Computed values

monoclinic ordered SnS1.25Se0.75 in Cm; revPBE (remark: doubtful: it includes the strain energy of another functional's geometry); enthalpy of formation: -0.28 eV/atom